{"formula": "BiPtAlSe4", "sg": "C2/m, monoclinic", "xc": "r2SCAN+rVV10", "ρ [g/cm^3]": 6.61, "energy above the lowest-energy combination of other phases [meV/atom]": 116, "energy of cohesion [eV/atom]": 3.85}